Calculated properties

Compound	Symmetry	Functional	Heat of formation [eV/atom]
Mn$_{2}$Sn	#12	r2SCAN meta-GGA	0.01